Q: What does derived from G0W0 with the Wannier-Mott model (from r²SCAN) give for InLuN₂ (No. 166)?
A: The theoretical absolute difference between the optical band gap and 2.1 eV is 0.31 eV.